Task: estimate the transition-state theory on r2SCAN+rVV10 result for the reaction Si-O + NH3 → Si-NH2 + H-O of one molecule with one Si-O bond in vitreous Si2N2O (r(Si–O) = 1.67 Å, θ(Si–O–Si) = 89°, one bond selected for low E_product, attacked Si CN = 2 (O) + 2 (N), leaving O CN = 2 (Si)) (remark: not checked against measurements; a learned potential made the glass; may be several orders of magnitude too high; a higher saddle may lie on the way; no tunnelling or back reaction).
Answer: base-10 logarithm of the unimolecular rate constant in s⁻¹ for reaction of the pre-reactive complex at 25 °C -17.0 and log10(r/s⁻¹) for the per-bond rate r at 25 °C and an equilibrium gas pressure of 1 bar -36.4

Q: What does rev-vdW-DF2 + harmonic transition-state theory give for F out-diffusion at the Al/Sc-terminated Al3Sc(111) surface (absorbed F (up to 2.15 Å deep) to adsorbed, each in its lowest-energy site, 1.1 atoms/nm²) (remark: not checked against measurements)?
A: The base-10 logarithm of the rate constant in s⁻¹ at 200 °C is 11.6, the base-10 logarithm of the rate constant in s⁻¹ at 300 °C is 11.8 and the base-10 logarithm of the rate constant in s⁻¹ at 400 °C is 11.9.

Task: estimate the RPBE + harmonic transition-state theory on rescaled rev-vdW-DF2 geometries and vibrations result for inward diffusion of N at the Ir(111) surface (the most weakly bound atom of an adsorbed layer of 5.2 N atoms/nm² (3 per cell), with the others left on the surface, from its most stable site up to 2.15 Å deep to that 2.15 to 4.3 Å deep) (remark: not checked against measurements).
Answer: base-10 logarithm of the rate constant in s⁻¹ at 200 °C -17.2, base-10 logarithm of the rate constant in s⁻¹ at 300 °C -11.9 and base-10 logarithm of the rate constant in s⁻¹ at 400 °C -8.2

Q: What does transition-state theory on ωB97M-V//PBE0-D3(BJ) with Lindemann falloff give for the gas-phase reaction Zr(N(CH3)2)3Cp → ZrH(N(CH3)2)2Cp + CH3NCH2 (remark: this method missed its lab check on main-group rates; the saddle lies below the separated products)?
A: The log10 k (s⁻¹) at 300 °C in 100 Pa N2 is -3.8.

Task: estimate the transition-state theory on r2SCAN+rVV10 result for the reaction La-O + H2O → La-OH + H-O of one molecule with one La-O bond in vitreous La2Si2O7 (one La–O bond (2.75 Å, chosen for a low saddle-point energy), La under attack 8-fold coordinated by O, leaving O shared by 1 Si and 2 La at 92° and 98° to the bond) (remark: not checked against measurements; a learned potential made the glass; other bonds change too; the search is unsure in glasses with a metal; rough, as the saddle's unstable mode wasn't resolved; the attacked bond doesn't fully break; the product is barely a minimum; no tunnelling or back reaction).
Answer: base-10 logarithm of the unimolecular rate constant in s⁻¹ for reaction of the pre-reactive complex at 400 °C 12.3, log10(r/s⁻¹) for the per-bond rate r at 400 °C and an equilibrium gas pressure of 1 bar 10.3, base-10 logarithm of the unimolecular rate constant in s⁻¹ for reaction of the pre-reactive complex at 900 °C 12.6 and log10(r/s⁻¹) for the per-bond rate r at 900 °C and an equilibrium gas pressure of 1 bar 7.9

Task: estimate the transition-state theory on r2SCAN+rVV10 result for the reaction Al-O + HF → Al-F + H-O of one molecule with one Al-O bond in vitreous Al2O3 (attack on the Al of an AlO5 unit at one 1.85 Å bond chosen for a low saddle point, leaving O shared by 3 Al at 92° and 145° to that bond) (remark: not checked against measurements; a learned potential made the glass; may be several orders of magnitude too high; the search is unsure in glasses with a metal; the attacked bond doesn't fully break; no tunnelling or back reaction).
Answer: base-10 logarithm of the unimolecular rate constant in s⁻¹ for reaction of the pre-reactive complex at 25 °C 11.7 and log10(r/s⁻¹) for the per-bond rate r at 25 °C and an equilibrium gas pressure of 1 bar 11.7

Task: estimate the transition-state theory on CCSD(T)//PBE0-D3(BJ) with Lindemann falloff result for the gas-phase reaction (CH3)3CNH2 → CH3C(CH2)CH3 + NH3 (remark: the same calculation in ωB97M-V missed its lab check on main-group rates).
Answer: log10 k (s⁻¹) at 300 °C in 100 Pa N2 -13.3

Task: estimate the rev-vdW-DF2 + harmonic transition-state theory result for inward hopping of C atoms at the Al-terminated (001) facet of θ-CuAl2 (1.4 C atoms/nm², from the lowest-energy site within 2.15 Å below the surface to the lowest-energy site at a depth of 2.15–4.3 Å) (remark: not checked against measurements).
Answer: base-10 logarithm of the rate constant in s⁻¹ at 200 °C 8.1, base-10 logarithm of the rate constant in s⁻¹ at 300 °C 9.0 and base-10 logarithm of the rate constant in s⁻¹ at 400 °C 9.6